First-principles data

At the ωB97M(2) with measured sublimation enthalpies level, the reaction MoH2Cp2(g) + 4/3 (CH3)2NNH2(g) → Mo(s) + 2 cyclo[CH2CH2CH2CHCH](g) + 4/3 CH3NCH2(g) + 2/3 N2(g) (remark: the same calculation in ωB97M-V missed its lab check) shows a 298 K reaction enthalpy of -1.83 eV.
At the HSE06 ΔSCF level, a Ge atom (bonded to 4 O at 1.74 to 1.77 Å; 4.8 Å into the amorphous GeO2 from the interface) in a stack of GeO2 on (001) germanium (model 2) (remark: atoms' shifts narrowly missed their lab check; one small model of the interface; includes this model's interface dipole) shows a ΔEB(Ge 2p) referenced to the average line position inside the germanium of 2.23 eV.
According to scalar-relativistic LDA, a neutral F atom interacting with a neutral Ba atom in vacuum (pair energy minus the sum of the isolated-atom energies, lowest state found) (remark: not checked against measurements) has an interatomic potential energy U(r) at r = 0.2 Å of 8925.5 eV, an interatomic potential energy U(r) at r = 0.25 Å of 5487.0 eV, an interatomic potential energy U(r) at r = 0.3 Å of 3630.7 eV, an interatomic potential energy U(r) at r = 0.35 Å of 2527.0 eV, an interatomic potential energy U(r) at r = 0.4 Å of 1794.3 eV and an interatomic potential energy U(r) at r = 0.45 Å of 1292.8 eV.
At the LAK + Boltzmann transport level, Al-terminated C15 Al2Y(111) with a flat, clean surface (cut leaving the top layer 1.70 Å over a (Y) layer, smallest surface repeat unit) (remark: the same calculation in r2SCAN missed its lab check on pure metals) shows a diffuse scattering fraction 1 - p (0 for specular scattering) of 0.520, a (ρ_film − ρ0)·t/2 for a thick film with two identical surfaces of 17.25 μΩ cm nm, a 1 - p, unrelaxed (0 for a specular surface) of 0.527 and a (ρ − ρ_bulk)·d per surface of a thick film in the fully diffuse limit of 33.17 μΩ cm nm.
According to a mean-field microkinetic model on r2SCAN+rVV10//rev-vdW-DF2 (worse than guessing on published processes), thermal Rh ALD on Rh(111) (Rh(Me-amd)(CO)2 + Al(CH3)3) (doses: 10 Pa for 2 s then 100 Pa for 10 s, with 5 s purges, Me-amd: N,N'-dimethylacetamidinate) (remark: this model missed its lab check; the model has no sink for the precursor's carbon, so any that stays limits growth; the slab's lower magnetic state isn't used; no growth of Rh, with solid C favoured; that may be false, as this functional puts deposition too far uphill) has a net GPC (Rh, 100 °C) of 0.00 atoms/nm² and a net GPC (Rh, 200 °C) of 0.00 atoms/nm².
According to HSE06, the S_Si–V_Si center in Si (charge -1, spin 1/2, about Cs symmetry, nucleus: Si with 4 Si at 2.36 Å, 4.09 Å from the atom with the most spin, mean of 2 alike) (remark: sensitive to the k-mesh; the isotropic part lacks core polarization) has a ²⁹Si principal hyperfine coupling constant (smallest in magnitude) of -14.3 MHz, a ²⁹Si hyperfine parameter A2 (principal values ordered by magnitude) of -14.6 MHz and a silicon-29 hyperfine interaction along the principal axis of strongest coupling of -20.3 MHz.
At the r2SCAN+rVV10 level, one Ne atom in amorphous SiOCN with 11 at.% H (Si40O40N18C10H14 model) (guest in the most stable position of one cell, its centre 2.88 Å from the nearest atom of the empty glass, nearest guest–host pair Ne–H at 2.87 Å) (remark: not checked against measurements; the glass is a bond-switching model) shows a solution energy (relative to the free gas, negative if bound) of -0.15 eV and a zero-point energy (ZPE) contribution to the energy of solution of 0.01 eV.
At the harmonic transition-state theory on RPBE//rev-vdW-DF2 level, splitting of chemisorbed SiH3CH3 into adsorbed SiH2CH3 and a hydrogen adatom on Si-terminated WSi2(112) with the tetragonal structure (remark: the reactant is unbound in this method, so this means little) shows a log10(k1/s⁻¹), forward step, T = 200 °C of 7.3, a log10(k1/s⁻¹), forward step, T = 300 °C of 8.0 and a log10(k1/s⁻¹), forward step, T = 400 °C of 8.5.
According to harmonic transition-state theory on rev-vdW-DF2, the reaction MoI* → Mo* + I* on Mo/N-terminated β-Mo2N(001) (remark: this method missed its lab check on barriers) has a log10(k1/s⁻¹), forward step, T = 200 °C of 11.0, a log10(k1/s⁻¹), forward step, T = 300 °C of 11.3, a log10(k1/s⁻¹), forward step, T = 400 °C of 11.5 and a base-10 logarithm of the per-site reverse rate constant in s⁻¹ at 300 °C and unit coverages of 9.4.
At the one-shot HSE06 on r2SCAN+rVV10 orbitals and geometries level, a vacuum-separated ZrO2 (110) slab containing 3 cation layers and constructed from the monoclinic structure (space group P21/c) (no adsorbates) (remark: not checked against measurements) shows a surface energy γ (mean of both faces) of 1.70 J m⁻² and an energy with respect to the bulk monoclinic (P21/c) phase of 1366.1 meV per cation.
At the PBEsol level, CSnTi2 MAX phase (remark: not checked against measurements) shows a squared Drude plasma frequency (ħω_p)² along a of 25.2 eV² and a c-axis Drude plasma energy squared of 10.9 eV².
At the LAK on r2SCAN geometries level, an O atom (bonded to 1 Ga and 2 Zn at 1.83 to 2.00 Å) in InGaZnO4 (amorphous, low density, 5.53 g/cm³) (quenched sample no. 7, free of defects) (remark: such values missed their lab check; a learned potential made the glass) shows a ¹⁷O quadrupolar coupling constant C_Q of -3.48 MHz.
At the r2SCAN level, an In atom (bonded to 6 O; 2.78 Å from the defect) at interstitial H (charge -1; as a hydroxyl; nearest metals In at 2.7 Å, In at 2.7 Å, In at 2.8 Å, In at 3.0 Å and In at 3.1 Å) in In2O3 (amorphous) (remark: such values missed their lab check, which had only other elements; a learned potential made the glass; it may ionize in a larger cell; metals trap two of the electrons, and in HSE06 such forms are almost never as stable as charge +1) shows a C_Q(¹¹⁵In) of -224 MHz and an EFG asymmetry parameter η of 0.52.
At the ωB97X-D3(BJ) level, an intermediate of the gas-phase oxidative addition CoCp(CO) + Si2H6 → Co(SiH3)2Cp(CO) (triplet state, old and new bonds both present) shows an entropy relative to the separated reactants at 298 K and 1 bar of -158.9 J/(mol K), an internuclear distance R(Co–H) of the additional bond between the two reactant fragments of 1.90 Å, a Mayer bond order for the additional inter-reactant Co-H bond of 0.18, an overall charge on the first reactant's atoms by Hirshfeld (stockholder) partitioning of -0.07 e and a net unpaired spin population on the atoms from the first reactant of 1.93.
At the LDA on r2SCAN+rVV10 geometries level, a free-standing (112) film of 8 cation layers cut from tetragonal (P42/nmc) HfO2 (indexed on a 3.6 × 3.6 × 5.2 Å cell, with 1 × (O replaced by 2 F) on each face per 36 Å² cell) (remark: not checked against measurements) shows an E(parent bulk) − E(monoclinic P21/c bulk) of 114.6 meV per cation.
At the r2SCAN on r2SCAN+rVV10 geometries level, a C atom (bonded to H, N and 2 C; one of 2 alike) of intact adsorbed SiH3(NiPr2) on bare NiAl(110) (coverage 1.08 per nm²) (remark: partly dissociated, with a bond stretched by over 18%; the hole is probably overscreened in this small cell) shows a Bader atomic charge q(C) in the core-hole final state, hole charge counted of -0.71 e and an increase in the adsorbate's Bader electron population with the core hole (an overestimate of the charge transfer) of 0.46.